Computed values

| Compound | Case | Functional | Quadrupole coupling eQVzz/h of ⁶⁹Ga [MHz] | Field-gradient asymmetry η | Net spin on the atom (in its Voronoi cell) [electrons] | Net p spin on the atom (in its PAW sphere) [electrons] |
|---|---|---|---|---|---|---|
| wurtzite GaN | Fe interstitial defect, charge +1, spin 3/2, about C3v symmetry, nucleus: Ga with 4 N at 1.94 to 1.95 Å, 3.83 Å from the atom with the most spin, mean of 3 alike | HSE06 | -3.84 | 0.51 | 0.001 | 0.001 |